crystal, space group, case, method, remark, result
wurtzite gallium nitride, -, "As–Be complex (As_N–Be_i), charge +2, atom: As with 4 Ga at 2.26 to 2.28 Å and 1 Be at 2.90 Å, part of the defect", r²SCAN ΔSCF, such values missed their lab check, As 3d core-level binding energy shift relative to substitutional As on the Ga site in charge state +2 -4.24 eV; As 3d initial-state CLS vs. As_Ga (q = +2) -4.28 eV; final-state component of the As 3d CLS (vs. As_Ga with q = +2) 0.04 eV
As-terminated GaAs(001)/Al2O3 heterostructure, -, As atom (bonded to 2 Ga at 2.40 to 2.42 Å and 1 Al at 2.68 Å; 0.0 Å from the defect's centre; 0.7 Å into the GaAs from the interface) at an As dangling bond (backed by two Ga and one Al) (charge -1; 0.7 Å into the GaAs from the interface) in a stack, PBEsol ΔSCF on HSE06 geometries, atoms' shifts narrowly missed their lab check; one small model of the interface, "ΔBE(As 3d) vs. the interior average of defect-free GaAs -1.01 eV; As 3d binding energy shift due to initial-state effects, relative to the line averaged over the GaAs interior before the defect is introduced -1.06 eV; screening contribution to the As 3d core-level shift, referenced to the average inside the GaAs without the defect 0.05 eV"
rutile GeO2, P42/mnm, "As on Ge's site next to Sb on Ge's site, charge 0, atom: As with 6 O at 1.91 to 2.14 Å, part of the defect", PBEsol ΔSCF on r²SCAN geometries, such values missed their lab check, As 3d core-level binding energy shift relative to substitutional As on the Ge site in charge state +1 -2.29 eV
CuAu-I ordered InGaAs2, P-4m2, "Be on Ga's site next to a vacancy of As, In and Ga in alternate (001) planes (the real alloy is mostly random), charge 0, atom: As with 1 Be at 2.21 Å, 1 Ga at 2.46 Å and 2 In at 2.62 Å, 2.2 Å from the defect", r²SCAN ΔSCF, such values missed their lab check; one k-point can split like atoms by about 0.3 eV, As 3d BE shift vs. pristine crystal -0.19 eV; initial-state term of ΔEB(As 3d) (defective minus perfect crystal) -0.28 eV; final-state term of the As 3d CLS (referenced to the defect-free bulk) 0.09 eV
zincblende gallium arsenide, F-43m, "C–Ga complex (C_As–Ga_As), charge -1, atom: As with 4 Ga at 2.45 to 2.51 Å, 3.9 Å from the defect", HSE06 ΔSCF on r²SCAN geometries, such values missed their lab check; one k-point can split like atoms by about 0.3 eV, As 3d BE shift vs. pristine crystal -0.39 eV